Computed values

With r²SCAN+rVV10 with HSE06 band edges, we obtain for a Si monovacancy (V_Si) in La₃CuSiSe₇ (space group No. 173) (in the growth that favours it most) (remark: further charges may be stable) a formation energy with Fermi level in mid gap of 2.19 eV.

Calculations on the (011) surface of Sc3Sb2Te (space group Immm) (ending in half a plane of Te over Sc) with r²SCAN+rVV10 yield a work function of 3.94 eV.

With hybrid DFT (HSE06), we obtain for Ga incorporated on the Zr sublattice complexed with interstitial F (Ga_Zr–Fᵢ) in monoclinic ZrO₂ (space group No. 14) (remark: Ga_Zr–F_i(+1) can rearrange into a lower defect; a lower state of Ga_Zr–F_i(+1) may be missing; F_i(+1) can rearrange into a lower defect; F_i can rearrange into a lower defect) a binding energy (positive if they attract) (Ga_Zr(0) + F_i(+1) → Ga_Zr–F_i(+1)) of 2.29 eV.

With DFT (r2SCAN), we obtain for Ca and Hf on each other's sites in CaHfO₃ (space group No. 148) (charge: 0) an energy to exchange two nearby atoms of 1.76 eV.

Calculations on Ba incorporated on the Cs sublattice (Ba_Cs) in CsAsSe₂ (space group No. 61) with r²SCAN+rVV10 with HSE06 band edges yield a unpaired electrons (charge +1) of 0.00, a unpaired electrons (charge 0) of 1 and a unpaired electrons (charge -1) of 0.00.

With r²SCAN with HSE06 band edges, we obtain for interstitial H (Hᵢ) in beta-Li₃TaO₄ a transition level above valence band (+1/-1) of 4.65 eV and a transition level below conduction band (+1/-1) of 1.56 eV.

Calculations on a self-trapped hole in galena (PbS) (space group Fm-3m) with r²SCAN+rVV10 (remark: no self-trapped carrier was found) yield a trapping energy of 0.00 eV.

Calculations on Mg incorporated on the Bi sublattice (Mg_Bi) in bismuthinite (Bi₂S₃) (site 4c at 0.34 0.25 0.97, in the growth that favours it most) with r²SCAN+rVV10 with HSE06 band edges yield a formation energy with Fermi level in mid gap of 0.87 eV.